First-principles data

At the PBEsol level, the (650) face of metallic rhodium [Fm-3m] (non-reconstructed, misoriented from the (110) plane) (remark: not checked against measurements) shows a work function of 4.68 eV. Experiment gives Rh (fcc, Fm-3m) a work function of 4.98 eV (298 K). According to r2SCAN+rVV10 on rescaled PBEsol geometries, the (833) face of tungsten [Im-3m] (non-reconstructed, misoriented from the (211) plane) (remark: not checked against measurements) has a work function of 4.26 eV. When W (Im-3m) is measured, the work function is 4.54 eV (clean, bulk).